Simulation summary

PET-OMat-S (machine-learned potential) gives Al6CoCu2 (space group P-3m1, trigonal) a heat of formation of -0.23 eV per atom. r2SCAN+rVV10 predicts that ScGaAl2N4 (space group Cm) (remark: doubtful: it includes the strain energy of another functional's geometry) has a heat of formation of -1.46 eV per atom. optB88-vdW predicts that Pt2S4Se2Ta (space group P-3m1, trigonal) (remark: doubtful: it includes the strain energy of another functional's geometry) has a heat of formation of -0.67 eV per atom. PBEsol predicts that Li2O2Zn (space group P-3m1, trigonal) has a heat of formation of -1.70 eV per atom. PET-OMAD-S (machine-learned potential) predicts that La5Bi3 (space group P63/mcm) has a heat of formation of -0.77 eV per atom. PBEsol gives ZrWGeSi3 (space group Amm2) a heat of formation of -0.36 eV per atom. RPBE gives lutetium tantalate (space group P-4m2, tetragonal) (remark: doubtful: it includes the strain energy of another functional's geometry) a heat of formation of -2.83 eV per atom. PBE gives GeO2TeTi (space group I4mm, tetragonal) (remark: doubtful: it includes the strain energy of another functional's geometry) a heat of formation of -1.49 eV per atom. PBE+D2 gives CdMg2S4Zn (space group P4mm, tetragonal) a heat of formation of -0.97 eV per atom. revPBE predicts that HfN4Nb3 (space group C2/c, monoclinic) (remark: doubtful: it includes the strain energy of another functional's geometry) has a heat of formation of -1.12 eV per atom. WC gives AsBaGeNi2 (space group C2/m, monoclinic) (C2/m order with 44% unlike pairs) (remark: doubtful: it includes the strain energy of another functional's geometry) a heat of formation of -0.59 eV per atom. r2SCAN+D4 predicts that InGa4AlAs6 (space group R3) has a heat of formation of -0.44 eV per atom. PBEsol predicts that ordered NiP0.5As0.5 (space group Amm2, orthorhombic) (Amm2 order with 50% unlike pairs) has a heat of formation of -0.41 eV per atom. PBE+D3(BJ) gives ordered Hg0.25Cd0.75S (space group P3m1, trigonal) (remark: doubtful: it includes the strain energy of another functional's geometry) a heat of formation of -0.58 eV per atom. PBE gives F2OSr2 (space group Cmmm, orthorhombic) (remark: doubtful: it includes the strain energy of another functional's geometry) a heat of formation of -3.16 eV per atom. MACE-MPA-0 (machine-learned potential) predicts that PdPtRu2Si4 (space group Pm, monoclinic) has a heat of formation of -0.65 eV per atom. PBEsol predicts that Ba3Bi3La2 (space group P-4m2, tetragonal) (remark: doubtful: it includes the strain energy of another functional's geometry) has a heat of formation of -0.59 eV per atom. PBEsol gives CdCl6Cs2Sn (space group P4/mmm, tetragonal) a heat of formation of -1.50 eV per atom. TPSS predicts that Ti2Pd3 (space group Cmcm) (remark: doubtful: it includes the strain energy of another functional's geometry) has a heat of formation of -0.59 eV per atom. rev-vdW-DF2 predicts that PdSSe (space group P21/c, monoclinic) has a heat of formation of -0.30 eV per atom. r2SCAN+rVV10 predicts that CdIn4Se8Zn (space group C2, monoclinic) (remark: doubtful: it includes the strain energy of another functional's geometry) has a heat of formation of -0.72 eV per atom. r2SCAN gives BiP3Se2Te4 (space group Imm2, orthorhombic) a heat of formation of 0.24 eV per atom. PBE+U gives Ag4NiO3 (space group C2/c, monoclinic) a heat of formation of -0.39 eV per atom. PBE predicts that G-phase Co16Nb6Si7 has a heat of formation of -0.55 eV per atom. MACE-MPA-0 (machine-learned potential) gives ZnGa2GeO6 (space group P-6m2) a heat of formation of -1.63 eV per atom. revPBE predicts that Al2N4ScY (space group R-3m, rhombohedral) (remark: doubtful: it includes the strain energy of another functional's geometry) has a heat of formation of -1.38 eV per atom. LDA predicts that MoSn3Se8 (space group P-3m1) (remark: doubtful: it includes the strain energy of another functional's geometry) has a heat of formation of -0.25 eV per atom. r2SCAN+rVV10 gives CoCuNiSn (space group F-43m, cubic) (remark: doubtful: it includes the strain energy of another functional's geometry) a heat of formation of 0.09 eV per atom. PET-MAD-S 1.6 (machine-learned potential) gives GaAl2PAs2 (space group P3m1) a heat of formation of -0.59 eV per atom. PET-MAD-S 1.6 (machine-learned potential) predicts that AsGa2Al5N8 (space group P-42m) has a heat of formation of -0.99 eV per atom. LDA predicts that ordered Ge0.75Si0.25 (space group P-3m1, trigonal) has a heat of formation of 0.02 eV per atom. SevenNet-l3i5 (machine-learned potential) gives MoSe4Ta (space group P-6m2, hexagonal) (remark: doubtful: it includes the strain energy of another functional's geometry) a heat of formation of -0.71 eV per atom.